First-principles data

PBEsol run on Fe4MnPtPd2 (Pmmm), 1 + 1 superlattice finished: spin polarization near E_F = -19.83 %, largest on-site spin moment = 2.905 μ_B